Computed values

Within r²SCAN, K2Zn(H2P2O7)2·2H2O (P-1) is found to have an elastic constant C44 of 12.2 GPa, an elastic constant C55 of 8.2 GPa, an elastic constant C66 of 9.4 GPa, an elastic constant C14 of 0.3 GPa, an elastic constant C15 of 2.6 GPa and an elastic constant C16 of 6.3 GPa.
Within r²SCAN, CuAu-ordered GaAlAs2 (P-4m2) is found to have an elastic constant C11 of 144 GPa, an elastic constant C12 of 25.6 GPa, an elastic constant C13 of 52.9 GPa, an elastic constant C33 of 117 GPa, an elastic constant C44 of 58.8 GPa and an elastic constant C66 of 32.1 GPa.
Within r²SCAN, Ta5W4 (I4/mmm) is found to have an elastic constant C11 of 356 GPa, an elastic constant C12 of 185 GPa, an elastic constant C13 of 200 GPa, an elastic constant C33 of 354 GPa, an elastic constant C44 of 62.1 GPa and an elastic constant C66 of 62.3 GPa.
Within r2SCAN+rVV10, Sr2InGaSe5 (Cmc21) is found to have an elastic constant C11 of 107 GPa, an elastic constant C12 of 33.6 GPa, an elastic constant C13 of 28.6 GPa, an elastic constant C22 of 46.5 GPa, an elastic constant C23 of 38.7 GPa and an elastic constant C33 of 69.0 GPa.
Within r²SCAN, Ti3Ni2Pd (P4/mmm) is found to have an elastic constant C11 of 213 GPa, an elastic constant C12 of 118 GPa, an elastic constant C13 of 129 GPa, an elastic constant C33 of 243 GPa, an elastic constant C44 of 63.6 GPa and an elastic constant C66 of 54.8 GPa.
Within r2SCAN+rVV10, ordered AgTe0.5S1.5 (Cmc21) (remark: elastically unstable) is found to have an elastic constant C44 of -4.8 GPa, an elastic constant C55 of 10.2 GPa and an elastic constant C66 of 0.0 GPa.
Within r²SCAN, ScZr2In (I4/mmm) is found to have an elastic constant C11 of 130 GPa, an elastic constant C12 of 75.8 GPa, an elastic constant C13 of 61.0 GPa, an elastic constant C33 of 131 GPa, an elastic constant C44 of 64.9 GPa and an elastic constant C66 of 47.4 GPa.
Within r²SCAN, Ca3Mg7In4 (C2/m) is found to have an elastic constant C44 of 35.4 GPa, an elastic constant C55 of 11.1 GPa, an elastic constant C66 of 27.3 GPa, an elastic constant C15 of -9.8 GPa, an elastic constant C25 of 2.3 GPa and an elastic constant C35 of 2.2 GPa.